Computed values

monoclinic HfO2(001) on amorphous SiO2, Hf atom (bonded to 6 O at 2.10 to 2.52 Å and 1 Hf at 3.81 Å; 1.9 Å from the defect's centre; 1.4 Å into the monoclinic HfO2 from the interface) at an O vacancy (charge -1; spin moment 1 μB; 1.5 Å into the monoclinic HfO2 from the interface) in a stack by HSE06 (remark: one small model of the interface) → q_Hf (IAO, ground state) 1.05 e